First-principles data

r²SCAN predicts that the (0001) facet of beta-N₄Si₃ (7.3 Å film) has an ionization energy of 6.01 eV.